DFT results

At the HSE06 at r²SCAN's lattice level, La incorporated on the Hf sublattice complexed with interstitial H in monoclinic HfO₂ (space group P2₁/c) (charge -2, C1 symmetry, local vibrational mode: the highest of 3) shows an ω_harm (96-site cell, 1 k-point) of 1352 cm-1.

According to LAK ΔSCF on r²SCAN geometries, an added C atom (bonded to 3 Pt at 1.98 to 2.06 Å and 2 Hf at 2.38 to 2.66 Å; 1.3 Å outside the electrode's outer plane) at C on O's site (1.3 Å outside the electrode's outer plane) in a stack of monoclinic HfO₂(010) with platinum(111) top and bottom electrodes (remark: atoms' shifts narrowly missed their lab check; one small model of the interface; atoms move off their sites; the oxide's binding energies are probably too high) has a C 1s XPS peak position in binding energy (EF = 0, calibrated to one measured peak) of 283.60 eV.

At the PBEsol on rescaled r²SCAN geometries level, an isolated [0001] wire in vacuum, 0.44 nm in diameter, of Pd₂Al₃ (space group P3̄m1) (5 atoms per repeat, as Al3Pd2) (remark: this method missed its lab check on elements' work functions) shows an electron work function of 4.17 eV.

At the DFT-HSE06 level, Ru incorporated on the Cd sublattice in CdTe (net spin 0 μB at charge +2 and 1 μB at charge +1) (remark: such energies were too low in their lab check) shows a photon energy of vertical emission on electron capture at charge +2, if radiative of 1.01 eV and a vertical photoionisation energy for hole release from charge state +2 of 0.50 eV.

According to r²SCAN-D4/SMD//B3LYP-D4, NH₃-promoted cleavage of the Si-O bond of Si(OH)₃-OPO(OH)₂ by water in aqueous solution (cluster model of phosphosilicate glass) (3 further explicit waters, etchant at 1 mol/L, associative path) (remark: this method missed its lab check) has an overall free-energy barrier ΔG‡ (25 °C, largest climb from the reactants or any earlier minimum) of 47.9 kJ/mol and a decadic logarithm of the Eyring–Polanyi rate per bond in s⁻¹ at 25 °C with etchant at 1 mol dm⁻³ of 4.4.

According to DFT-HSE06, Zr incorporated on the Sc sublattice complexed with interstitial H in C-type Sc₂O₃ (in its lowest form at each charge) (remark: the pair may not be bound; not checked against measurements) has a defect relaxation volume in charge state -2 at EF = E_VBM of 10.2 Å³, a ΔV_rel (q = -2, EF = EC) of 7.6 Å³, a lower bound over defect orientations of the formation energy change per unit tensile biaxial strain in the (001) plane, charge -2, Fermi level at VBM of -137 meV/%, a maximum dE_f/dε over defect orientations for biaxial tensile strain in the (001) plane, q = -2, EF at the VBM of -126 meV/%, a lowest slope of formation energy vs. tensile strain among defect orientations, uniaxial stress along [110], charge -2, Fermi level at the valence band maximum of -71 meV/% and a maximum strain derivative of the defect formation energy over orientations, uniaxial tension along [110], charge state -2, Fermi level at the VBM of -25 meV/%.

At the HSE06 on r²SCAN geometries level, an O atom (bonded to 1 In and 2 Ga; 2.60 Å from the defect) at an O vacancy with one H 2.3 Å away (charge -1; as H on metal; the missing O was bonded to 2 In and 1 Ga; the metals nearest to the vacant site are Ga at 1.4 Å, In at 1.8 Å, In at 2.2 Å, Ga at 3.3 Å and Zn at 3.5 Å) in amorphous InGaZnO4 (cooled at 3 K/ps) (remark: such values missed their lab check; a learned potential made the glass; metals trap two of the electrons, and in HSE06 such forms are almost never as stable as charge +1) shows a NQCC C_Q for ¹⁷O of 4.56 MHz.

According to HISS, amorphous indium gallium oxide (1:1 In:Ga) with one O replaced by Cl (at an O site originally bonded to Ga at 1.84 Å, Ga at 1.86 Å, In at 2.08 Å) (remark: a learned potential made the glass; not checked against measurements; one site in one model; a lower form exists; includes a lasting rearrangement of the glass) has a Fermi level, counted upwards from the conduction band minimum, at which the ion takes two electrons and parts into a neutral O vacancy and a distant ion (charge +1) of 0.31 eV.

At the HISS level, interstitial hydrogen in amorphous indium magnesium oxide (In:Mg = 5:1) (mean over sites) (remark: a learned potential made the glass; not checked against measurements) shows a position of the (+1/-1) defect level below the bottom of the conduction band (hydride centres only in the -1 state) of -0.96 eV.

At the optB86b-vdW on r²SCAN geometries level, Cr incorporated on the Nb sublattice in Nb₄N₃ (space group I4/mmm) (the lowest of the inequivalent sites) (remark: not checked against measurements) shows a solution energy of Cr relative to bulk Cr and bulk Nb of 1.51 eV.

According to DFT-r2SCAN, Y incorporated on the Mo sublattice in MoC (space group P6̄m2) has an Y Bader charge of 1.62 e, an Y magnetic moment of 0 Bohr magnetons, a V_rel of 8.8 Å³, a minimum Y-C distance of 2.34 Å and a minimum Y-Mo distance of 2.85 Å.

At the LAK on r²SCAN geometries level, an O atom (bonded to 2 Ga and 2 Zn; 2.92 Å from the defect) at interstitial H (charge +1; as a hydroxyl; nearest metals Ga at 2.4 Å, Zn at 2.6 Å, Ga at 2.6 Å, Zn at 3.1 Å and Ga at 3.1 Å) in amorphous gallium zinc oxide with an atomic Ga:Zn ratio of 5:1 (remark: such values missed their lab check; a learned potential made the glass; includes a lasting rearrangement of the glass) shows a NQCC C_Q for ¹⁷O of 3.12 MHz.

At the RPBE//rev-vdW-DF2 level, the reaction CH3CHC* → CH2CHC* + H* on Sc/Si-terminated ScSi(010) (axes c < a < b) shows an Ea from the adsorbed reactant of 0.91 eV.

At the DFT-r2SCAN level, BaF₂ (space group Fm3̄m) (fluorite-type structure, in tension along [111], other stresses relaxed) shows a volumetric strain at a tensile strain of 15% of 7.5 %, a volumetric strain at a tensile strain of 17.5% of 9.2 % and a volumetric strain at a tensile strain of 20% of 11.2 %.

At the BEEF-vdW on rev-vdW-DF2 geometries level, an ordered monolayer of the amine C6H7N (R-NH2 → RNH2*, R = phenyl) on hexagonal La₂O₃, clean (0001) surface (3.74 molecules per nm², 2 per cell) (remark: not checked against measurements) shows an energy change per molecule on reaction of the gas with the uncoated surface (negative if energy is released) of -0.73 eV.

According to PBEsol on rescaled r²SCAN geometries, a freestanding 0.78-nm-thick (110)-oriented thin film of TaN (space group Fm3̄m) (5 atomic layers) has a largest atomic moment, m_max of 0.12 Bohr magnetons, a minimum atomic magnetic moment m_min (negative when opposite to the largest moment) of 0.00 Bohr magnetons and a sum of local magnetic moments per 10-atom cell of 0.27 Bohr magnetons.

At the RPBE level, fcc Ir Σ3(111)[11̄0] symmetrical tilt grain boundary with Ru solute (one solute atom per 0.77 nm²) (remark: the same calculation in r2SCAN missed its lab check) shows a segregation energy at the most stable site, relative to a substitutional site in bulk Ir (negative = favorable segregation) of -0.03 eV.

At the optB88-vdW//rev-vdW-DF2 level, atomic H adsorbed on Ru/Si-terminated CsCl-type RuSi(110) precovered with 12.3 Si per nm² (0.97 nm² cell) (remark: the same calculation in rev-vdW-DF2 missed its lab check on clean surfaces) shows a formation energy relative to H₂(g) of -0.26 eV and a ΔΔE_ads vs. clean surface (positive = weaker binding) of -0.07 eV.

According to r²SCAN on HSE06 geometries, Ni incorporated on the Hf sublattice in zircon-type HfSiO₄ (charge 0, spin 1, about C1 symmetry) has a total hafnium spin population of 0.01 electrons, a total nickel spin population of 1.73 electrons, a total oxygen spin population of 0.25 electrons and a total silicon spin population of 0.01 electrons.

According to PBEsol ΔSCF on HSE06 geometries, an O atom (bonded to 2 Si at 1.62 to 1.66 Å with an angle of 142°; 3.3 Å from the defect's centre; 0.9 Å into the amorphous SiO2 from the interface) at a Si dangling bond (backed by three Si, a centre of the Pb family) (charge 0; spin moment 1 μB; 0.8 Å into the Si0.75Ge0.25 from the interface) in a stack of SiO₂ on strained Si₀.₇₅Ge₀.₂₅(110) lattice-matched in plane to Si (remark: atoms' shifts narrowly missed their lab check; one small model of the interface) has an initial-state contribution to the O 1s core-level shift relative to the mean line position inside defect-free amorphous SiO₂ of 0.09 eV and a final-state shift ΔEFS(O 1s) vs. the mean line inside a-SiO₂ without the defect of -1.03 eV.

At the DFT-r2SCAN level, Re at the Σ3 (112)[1-10] symmetric tilt grain boundary in fcc Cu (substituting for Cu 2.0 Å from the boundary plane, one solute atom per 0.63 nm²) (remark: this method missed its lab check) shows a ΔE_seg (bulk Cu substitutional reference, negative = exothermic segregation) of 0.03 eV.

According to DFT-r2SCAN, an O atom (bonded to 2 Ga and 2 Zn; 3.77 Å from the defect) at an O vacancy (charge +2; the missing O was bonded to 2 Ga and 1 Zn; nearest metals Zn at 1.9 Å, Ga at 1.9 Å, Ga at 3.0 Å, Zn at 3.3 Å and Ga at 3.5 Å) in amorphous gallium zinc oxide with an atomic Ga:Zn ratio of 2:1 (remark: such values missed their lab check; a learned potential made the glass) has a NQCC C_Q for ¹⁷O of -2.34 MHz and an EFG tensor asymmetry of 0.75.

At the PBEsol + harmonic transition-state theory on rescaled r²SCAN geometries and vibrations level, Sᵢ migration in Pt (space group Fm3̄m) (under 1 bar of S2, as if the solution stayed dilute and no compound formed) (remark: not checked against measurements; run without spin, though r2SCAN would give the crystal moments; the small cell strains the interstitial, raising its energy; the small cell strains the saddle, raising its energy) shows a base-10 logarithm of the permeability in atoms per meter per second at 100 °C of -21.4, a base-10 logarithm of the permeability in atoms per meter per second at 400 °C of -4.1 and a base-10 logarithm of the permeability in atoms per meter per second at 800 °C of 4.0.

At the r²SCAN molecular dynamics level, the recoil ejection of SiH2 from the surface of pristine Si(100) in the p(2×2) buckled-dimer reconstruction after an uptake of 5.1 HBr nm⁻² (kick along the outward normal to the group SiH2 as a whole, which has 2 Si-Si bonds to the surface and whose Si lies 2.05 Å below the highest atom, 1.18 nm² cell at 0 K, one trajectory after a recoil of 6.18 eV) shows a vertical displacement of SiH₂ at 8.63 fs of 0.53 Å, a vertical displacement of SiH₂ at 18.73 fs of 1.05 Å, a vertical displacement of SiH₂ at 31.42 fs of 1.55 Å, a vertical displacement of SiH₂ at 48.87 fs of 2.01 Å, a vertical displacement of SiH₂ at 75.27 fs of 2.50 Å and a vertical displacement of SiH₂ at 106.07 fs of 3.02 Å.